When a Sb substitutional on vanadium (site 1 of 2) in triclinic W2V2S7Se (No. 1) (1 of 4 replaced) is calculated with r2SCAN+D3(BJ), the electronic density of states near the Fermi level (within about 0.4 eV) is 0.125 states/eV per atom, the DOS spin polarization near E_F is 10.44 %, the net spin magnetic moment per cell is 3.841 μB and the maximum local spin moment is 1.223 μB.

We ran LDA on a neutral Ge vacancy in hexagonal GeSi2C2Sn (No. 186) (36-atom host supercell) and found that its electronic density of states near the Fermi level (within about 0.4 eV) is 0.138 states/eV per atom.